According to r2SCAN meta-GGA, AgHfTa (P4/nmm) has a formation enthalpy of -0.04 eV atom⁻¹. According to r2SCAN+D3(BJ), BaZrS3 (Cmmm) has a formation enthalpy of -2.18 eV atom⁻¹.